Simulation summary

With r²SCAN, we obtain for CaZnSnO4 (Imma) an electron density-of-states effective mass of 0.34 m₀, a 300 K effective density of conduction-band states N$_{C}$ of 5e+18 cm⁻³, a spacing of the two lowest CBs of 2.78 eV, a hole effective mass of 2.2 m₀, a hole DOS mass m$_{dh}$ of 6.4 m₀ and a 300 K effective density of valence-band states N$_{V}$ of 4.1e+20 cm⁻³.
With r²SCAN, we obtain for Sr2MgCrN4 (Pmmn) an electron density-of-states effective mass of 2.1 m₀, a 300 K effective density of conduction-band states N$_{C}$ of 7.4e+19 cm⁻³, a spacing of the two lowest CBs of 0.69 eV, a hole effective mass of 2.1 m₀, a hole DOS mass m$_{dh}$ of 2.1 m₀ and a 300 K effective density of valence-band states N$_{V}$ of 7.6e+19 cm⁻³.
Calculations on LaBiV$_{2}$O$_{8}$ (I$\bar{4}$m2) with r²SCAN yield an electron density-of-states effective mass of 2.9 m₀, a 300 K effective density of conduction-band states N$_{C}$ of 1.3e+20 cm⁻³, a spacing of the two lowest CBs of 0.27 eV, a hole effective mass of 1.8 m₀, a hole DOS mass m$_{dh}$ of 3.1 m₀ and a 300 K effective density of valence-band states N$_{V}$ of 1.4e+20 cm⁻³.
With r2SCAN+rVV10, we obtain for CsRbAu2Se2 (Amm2) an electron density-of-states effective mass of 0.72 m₀, a 300 K effective density of conduction-band states N$_{C}$ of 1.5e+19 cm⁻³, a spacing of the two lowest CBs of 0.18 eV, a hole effective mass of 0.94 m₀, a hole DOS mass m$_{dh}$ of 1.1 m₀ and a 300 K effective density of valence-band states N$_{V}$ of 2.7e+19 cm⁻³.